Computed values

- MnTlF₃ [Pm3̄m, #221], uniaxial strain ∥ [001]: -1%: DFT (PBEsol) mean atomic volume 14.8 Å³ per atom
- Ga₃Np [P4/mmm, #123], uniaxial strain ∥ [110]: +2.25%: DFT (PBEsol) (remark: not the ground state) mean atomic volume 18.6 Å³ per atom
- Cu₆Ni [C2/m, #12], +1.5% strain along [010], no Poisson relaxation: r2SCAN meta-GGA DOS near E_F (about ±0.2 eV) 0.416 states/eV per atom, energy relative to the unstrained structure 2.046 meV/atom, applied uniaxial stress (σ > 0 for tension) 3.744 GPa
- Pd₂SmLiP₂ [P3̄m1, #164], uniaxial strain ∥ [11̄00]: +2.4%: DFT (PBEsol) a-axis length 4.161 Å, c-axis length 6.567 Å, D_calc 7.429 g/cc, average nearest-neighbour interatomic distance 2.532 Å, d_min(Pd–first shell) 2.409 Å, longest Pd bond length in the first coordination shell 2.608 Å
- CuMn₄V₅ [P4/mmm, #123]: r2SCAN meta-GGA DOS near E_F (about ±0.2 eV) 0.508 states/eV per atom
- Mo3Rh4Ir [Cmm2]: OFR2 DOS near E_F (about ±0.2 eV) 0.945 states/eV per atom
- YLa₇O₁₂ [Pm, #6], (001) in-plane biaxial strain of -1.6%: HSE06 hybrid DFT mean atomic volume 15.1 Å³ per atom
- Li2CaMgBr6 [R3]: DFT (PBEsol) (remark: without LO-TO splitting) top zone-centre optical mode 290 cm⁻¹
- Ti2NbSb [Ama2], -2.25% biaxial strain in the (001) plane: r2SCAN meta-GGA mean atomic volume 17.6 Å³ per atom
- Sn₃TiS₆Se₂ [C2, #5]: r2SCAN meta-GGA mean atomic volume 23.8 Å³ per atom
- GaCd₂LiSe₄ [I4̄, #82]: DFT-LDA mean atomic volume 24.7 Å³ per atom
- chalcopyrite SnZnP₂, (001) in-plane biaxial strain of +2%: DFT (PBEsol) onset energy of strong light absorption (abs. coeff. 10/μm) 1.751 eV, optical reflectance for 589 nm light 42.37 %, RI at 589 nm 4.219, imaginary part of the refractive index at 589 nm 1.429, RI at 193 nm 1.199, imaginary part of the refractive index at 193 nm 2.526
- RhNiPt2Al4 [Imm2]: DFT (PBEsol) mean atomic volume 13.4 Å³ per atom
- Zr₃Ca₄O₁₀ [I4/mmm, #139]: DFT (PBEsol) formation energy -3.17 eV per atom
- TaZrHfS₆, atomically thin sheet: DFT-LDA computed electronic band gap 0.00 eV
- ZrB [Pnma, #62]: r2SCAN+SOC DOS near E_F (about ±0.2 eV) 0.574 states/eV per atom